DFT results

Compound & Case & Theory & Remark & Result \\
\hline
Re_4 cluster on the bare CoSi$_{2}$(111) surface, Si-Co-Si trilayer termination & lowest heaped or upright form & r²SCAN+rVV10 & - & closest Re···Re contact within the cluster 2.43 Å; closest contact with a surface Si atom 2.40 Å; cluster charge by Bader (QTAIM) partitioning -0.43 e; net Hirshfeld spin moment of the cluster 0.0 Bohr magnetons; adhesion energy of the cluster to the support, without cluster relaxation energy (positive = attractive) 17.77 eV \\
a 3-atom Re cluster on hydroxylated monoclinic HfO2(-111), with 2.3 terminal OH and 2.3 bridging OH per nm² & lowest form found, including any reaction with the surface & r²SCAN+rVV10 & it reacts with the surface, and a lower structure may well be missing & closest Re···Re contact within the cluster 2.24 Å; closest contact with a surface H atom 1.67 Å; cluster charge by Bader (QTAIM) partitioning 1.11 e; net Hirshfeld spin moment of the cluster 0.8 Bohr magnetons; adhesion energy of the cluster to the support, without cluster relaxation energy (positive = attractive) 7.34 eV \\